Simulation summary

SrB2SnO6 [R-3, #148] (fixed CaB2SnO6 cell) was studied in PBEsol, where its nearest-neighbor distance averaged over all atoms equals 1.541 Å and its average distance from the Sr site to its 6 nearest neighbors equals 2.424 Å.
Within PBEsol, BaRh2 [Fd-3m] (on the lattice of SrRh2) is found to have a nearest-neighbor distance averaged over all atoms of 2.853 Å and an average distance from the Ba site to its 16 nearest neighbors of 3.198 Å.